We ran r2SCAN meta-GGA on neutral Zn on the Te site in Zn₄Se₃Te (Amm2) (32-atom cell) and found that its net spin moment of the cell is 2 μB and its largest spin moment on one atom is 0.230 μB.
We ran r2SCAN+rVV10 on substitutional O on the F site (next to 1 V) in Cs₂VF₄ (I4/mmm) (1 in 20) (remark: not the ground state) and found that its net spin moment of the cell is 14 μB.
When neutral interstitial Fe in FeCuO₃ (R3̄) (40-atom cell) is calculated with GGA-PBEsol (remark: not the ground state; doubtful: the moment doesn't fit the electron count, so bands are partly filled on this k-mesh), the net spin moment of the cell is 21.9 μB and the largest spin moment on one atom is 1.661 μB.
We ran r2SCAN meta-GGA on substitutional N on the S site in KGdS₂ (R3̄m) (3.85% N) and found that its net spin moment of the cell is 90 μB and its largest spin moment on one atom is 7.001 μB.
When substitutional Te on the I site (3-fold site) in SrIn₂I₄ (C2/m) (1 in 20) is calculated with r2SCAN+rVV10, the net spin moment of the cell is 1 μB and the largest spin moment on one atom is 0.224 μB.
We ran DFT-LDA on substitutional Na on the Ca site (4-fold site) in Ca₃SnF₂ (Cmcm) (1 in 12) and found that its net spin moment of the cell is 0.920 μB and its largest spin moment on one atom is 0.143 μB.
When Cs₃Li₃Fe₃AsS₅ (P1̄) (close pair) is calculated with r2SCAN meta-GGA, the net spin moment of the cell is 22 μB, the largest spin moment on one atom is 3.394 μB and the interaction energy of the pair (negative for attraction) is -0.498 eV.
We ran r2SCAN+rVV10 on substitutional Ni on the Ir site in Mg₂IrInO₆ (R3) (1 in 4) (remark: not the ground state) and found that its net spin moment of the cell is 7 μB and its largest spin moment on one atom is 1.089 μB.